DFT results

[PBE0-D3(BJ)/SMD//B3LYP-D4] Si–Si bond-breaking reaction between OH⁻ and SiF3-Si(SiH3)(GeH3)2, a cluster model for SiGe, in water, 3 additional explicit water molecules, 1 M etchant, associative mechanism (remark: this method missed its lab check): Gibbs energy of the first intermediate relative to the separated reactants (adduct, 25 °C) = -64.0 kJ/mol, Gibbs energy of the second transition state relative to the separated reactants (Si-Si breaks, 25 °C) = -21.1 kJ/mol, Gibbs energy of the second intermediate relative to the separated reactants (with the bond broken and a new group on the center, 25 °C) = -34.8 kJ/mol, Gibbs energy of the third intermediate relative to the separated reactants (with the bond broken and a new group on the center, 25 °C) = -27.3 kJ/mol, Gibbs energy of the fourth transition state relative to the separated reactants (H transfer, 25 °C) = -24.9 kJ/mol, Gibbs energy of the product complex relative to the separated reactants (25 °C) = -136.3 kJ/mol